{"formula": "gas-phase dissociation Ir(Me-amd)2 → Ir(Me-amd) + Me-amd", "case": "Me-amd: N,N'-dimethylacetamidinato", "xc": "B2GP-PLYP-D3(BJ)//ωB97X-D3(BJ)", "remark": "not checked against measurements", "ΔE_diss(0 K) [eV]": 5.15}
{"formula": "reaction Ru(dmbd)(CO)3* → Ru(CO)3* + dmbd* on Ru(10-11)", "case": "dmbd: 2,3-dimethylbutadiene", "xc": "harmonic transition-state theory on optB88-vdW//rev-vdW-DF2", "remark": "the same calculation in rev-vdW-DF2 missed its lab check on barriers; it probably has a faster way to split; only an estimate, as no saddle converged", "200 °C forward rate constant, log10(k/s⁻¹)": 9.1, "300 °C forward rate constant, log10(k/s⁻¹)": 10.1, "400 °C forward rate constant, log10(k/s⁻¹)": 10.8, "log10 of the reaction probability per gas-surface collision at 300 °C": 0.0}
{"formula": "gaseous HfPh(OMe)3", "xc": "PBE0-D3(BJ)", "r(Hf-C) between the central atom and the ligand [Å]": 2.226, "r(Hf-O) between the central atom and the ligand [Å]": 1.909, "partial charge on the central Hf from IAO population analysis [e]": 1.52, "Bader partial charge on the Hf centre [e]": 2.58}
{"formula": "L12 VIr3", "case": "r2SCAN structure", "xc": "HSE06 + Boltzmann transport with a constant mean free path", "remark": "the same calculation in r2SCAN missed its lab check", "ordinary low-field Hall coefficient RH at 295 K (negative for electrons) [×10⁻¹⁰ m³/C]": -0.391}
{"formula": "gaseous PtI3⁺", "case": "triplet, rearranged, cation of: platinum triiodide", "xc": "PBE0-D3(BJ)//ωB97X-D3(BJ)", "remark": "the singlet is spin-contaminated, so the true gap is probably about twice this; a ground state's spin is unsure", "triplet-to-singlet electronic energy change [eV]": 0.04}
{"formula": "a-HfO2 (6.7 OH/nm²)", "case": "reaction O-[C4H12NSi]* + HfI4 → O-HfI3* + [C4H12NSi]I at a full inhibitor layer of bis(dimethylamino)dimethylsilane (bound by SiMe2(NMe2)2 + H* → SiC4H12N* + C2H7N; 1.7 per nm²), 1.19 nm² cell", "xc": "optB88-vdW//r2SCAN+rVV10", "remark": "not checked against measurements; an unconfirmed saddle; one patch of a glass that a learned potential made", "apparent activation energy relative to the separated reactants [eV]": 1.09, "activation energy Ea referenced to the adsorbed state [eV]": 1.87}
{"formula": "In-Ga-Zn oxide (amorphous, 1:3:6 metal atomic ratio)", "case": "Zn atom (bonded to 3 O; to 4 O without the defect; 2.29 Å from the defect) at an O vacancy holding two H (charge +2; as one H on metal and a hydroxyl; the missing O was bonded to 1 Ga and 3 Zn; nearest metals Ga at 1.8 Å, Zn at 2.1 Å, Zn at 2.3 Å, Zn at 2.8 Å and Zn at 3.3 Å)", "xc": "r2SCAN", "remark": "such values missed their lab check; a learned potential made the glass; the structure isn't a minimum in HSE06", "⁶⁷Zn quadrupolar coupling constant C_Q [MHz]": 53.5, "η (EFG)": 0.26}
{"formula": "C vacancy in a stack of amorphous HfO2 between Ti3AlC(001) electrodes", "case": "2.0 Å inside the electrode from interface 1, at a site bonded to 6 Ti, 7.2×10¹³ per cm²", "xc": "HSE06", "remark": "one site in one model; run without spin; not checked against measurements", "formation energy at the electrode's Fermi level (against graphite) [eV]": 2.72}